Simulation summary

Calculations on an added Sb atom in RuSi (Pm3̄m) (in a Si site, the original Si pushed off it) with r2SCAN yield an atomic magnetic moment of antimony of 0 μB, a V_rel of 34.2 Å^3, a nearest Sb–Ru separation of 2.62 Å and a nearest Sb–Si separation of 2.79 Å.

Calculations on antimony replacing titanium in Ti₅Si₃ (P6₃/mcm) (lowest-energy inequivalent site) with r2SCAN yield an atomic magnetic moment of antimony of 0 μB, a V_rel of 4.9 Å^3, a nearest Sb–Si separation of 2.69 Å and a nearest Sb–Ti separation of 3.05 Å.

With r2SCAN, we obtain for Sb migration by the interstitial mechanism in WSi2 (I4/mmm) a Sb magnetic moment in the lowest-energy configuration of 0 μB, a ground-state relaxation volume of 28.9 Å^3, a shortest Sb-W distance in the lowest-energy state of 2.69 Å and a shortest Sb-Si distance in the lowest-energy state of 2.74 Å.